DFT results

Q: What does revM11 give for rock-salt CdS in Fm-3m, cubic?
A: The computed electronic band gap is 5.73 eV.
When CdS (hexagonal (greenockite)) is measured, the band gap is 2.42 eV (direct).

Task: estimate the DFT-HSE06 result for tetragonal SiS2 in I-42d, tetragonal.
Answer: computed electronic band gap 4.28 eV

Q: What does r2SCAN+D3(BJ) give for TaHf2Se6 in C2/m, monoclinic?
A: The computed electronic band gap is 0.00 eV.

Q: What does DFT (LDA) give for V3CrN4 in R-3m, rhombohedral?
A: The computed electronic band gap is 0.00 eV.